At the DFT (r2SCAN) level, ZnNa<sub>2</sub>GeTe<sub>4</sub> (space group I-4, No. 82) shows an energy of formation of -0.60 eV/atom.